[optB88-vdW//rev-vdW-DF2] elementary step CH2NH2* → CH2* + NH2* on Si-terminated IrSi(011) (b < a < c setting) (remark: not checked against measurements): reaction energy for separately adsorbed reactants and products = -0.44 eV
[RPBE//rev-vdW-DF2] the reaction Al(CH3)3* + RuF5* → Al(CH3)3F* + RuF4* on Ru(0001) (remark: this method puts whole depositions too far uphill; a bond is so stretched that an adsorbate may be little more than its pieces; a pose with a barely broken bond is lower): reaction energy for separately adsorbed reactants and products = -1.71 eV
[rev-vdW-DF2] SiF3CH3* → SiF2CH3* + F* on Ir(111) (remark: not checked against measurements): reaction energy for separately adsorbed reactants and products = 0.68 eV
[optB88-vdW//r²SCAN+rVV10] AlN(0001), with NH2 on three in four of the top Al atoms and NH3 on the rest, carrying the product of N-H* + MoO2Cl2 → N-MoO2Cl* + HCl, reaction MoO2Cl* + H2 → MoHO2* + HCl, 1.00 nm² cell (remark: not checked against measurements; the adsorbed by-product has given its proton to another atom; the polar slab has an unscreened field; the precursor's own reaction is doubtful; the reference surface relaxed to a lower form): reaction energy from the separated reactants to the adsorbed products = 1.25 eV, desorption energy of the gaseous by-product = 0.56 eV
[r²SCAN+rVV10] bare Mo(110), reaction MoO2Cl2 → MoO2Cl2* (between the inhibitors) at a full inhibitor layer of ethanol (bound by EtOH → C2H5O* + ½ H2; 5.9 per nm²), 1.54 nm² cell (remark: not checked against measurements; the inhibitors move aside, over an unknown barrier): reaction energy from the separated reactants to the adsorbed products = -3.47 eV
[rev-vdW-DF2//r²SCAN+rVV10] clean InAs(110) surface, reaction Te (adatom) + As (top layer) → Te (top layer) + As (adatom) (an adatom's exchange into the top layer), periodic surface cell, 1.57 nm² (remark: not checked against measurements): energy change of the reaction = 0.34 eV, reaction energy into the product at the optimal site identified = 0.28 eV
[r²SCAN+rVV10//rev-vdW-DF2] NbI(ads) + H(ads) → Nb(ads) + HI(ads) on Si-terminated NbSi2(10-12) (remark: this method puts whole depositions too far uphill; the surface itself rearranges): reaction energy for separately adsorbed reactants and products = 2.38 eV
[r²SCAN on r²SCAN+rVV10 geometries] 7 at.% F-doped silica glass (SiOF) modeled as Si36F8O68, reaction Si-O + HCl → Si-Cl + H-O of one molecule with one Si-O bond, attack on Si bonded to 3 O and 1 F, cleaving one typical 1.6 Å bond to O that bridges 2 Si at 136° (remark: the same calculation in r2SCAN+rVV10 missed its lab check on reaction energies; the glass is a bond-switching model): energy change on reaction, starting from the free gas and the gas-free glass (negative when favoured) = 0.94 eV